Formula	Space group	System	Theory	Remark	Result	experiment
Ti2ZrHfO8	No. 115	-2.4% biaxial strain in the (110) plane	r²SCAN	-	elastic strain energy 10.22 meV per atom; direction-averaged in-plane stress σip (positive for tension) -5.136 GPa	-
CdNi4Mn2Si	No. 166	-	optB88-vdW	doubtful: it includes the strain energy of another functional's geometry	formation energy from the elements -0.12 eV per atom	-
L10 PtFe	No. 123	+1.6% biaxial strain in the (001) plane, other dimensions held	MEAM (force field)	-	lowest zone-center optical phonon frequency (negative if imaginary) 164.3 cm⁻¹	-
M'-TaYO4	-	-3% biaxial strain in the (100) plane	LDA	-	harmonic average of the effective mass of holes over crystal directions 1.732 m₀; elastic strain energy 20.77 meV per atom; direction-averaged in-plane stress σip (positive for tension) -9.721 GPa	-
MoWO6	No. 4	+1.12% shear strain between [100] and [010]	PET-OMat-S (machine-learned potential)	-	elastic strain energy 0.295 meV per atom; shear stress τ 0.617 GPa	-
W2GeSiO8	No. 65	-	GGA-PBEsol	-	DOS within ~0.4 eV of EF 0.129 states/eV per atom	-
Zn4S2SeTe	No. 156	P3m1 order with 40% unlike pairs	GGA-PBE	-	length of lattice vector a 4.030 Å; c-axis length 13.24 Å; volumetric mass density 4.748 g/cm^3; mean nearest-neighbour (NN) spacing 2.416 Å	-
33R-SiC	R3m	+0.8% uniaxial strain along [0001]	r²SCAN	-	harmonic average of the effective mass of holes over crystal directions 0.683 m₀; elastic strain energy 1.158 meV per atom; uniaxial normal stress (compression negative) 4.467 GPa	SiC (6H, P63mc): hole mass = 1 m_e (p-type, Hall measurements)